1. Dy2Mn3Co7 (P-3m1, #164), transition: Curie: r2SCAN linear response mean-field Curie temperature by linear response 1962 K, Curie-Weiss temperature by linear response 1170 K, magnon bandwidth by linear response 995 meV, spin-wave stiffness by linear response 403 meV Å²